GaSc3O6 (R3), +1% (0001) biaxial strain by rev-vdW-DF2 → hole effective mass (harmonic mean over directions) 1.265 m_e
Pb3VPO8 (R3m) by vdW-DF-cx → hole effective mass (harmonic mean over directions) 1.797 m_e
ZnV2O6 (C2), +1% uniaxial strain along [001] by DFT-PBEsol (remark: doubtful) → hole effective mass (harmonic mean over directions) 2.945 m_e
Cs2Ni3P2I2 (Fmm2), at 0.5 GPa by DFT (LDA) → hole effective mass (harmonic mean over directions) 3.065 m_e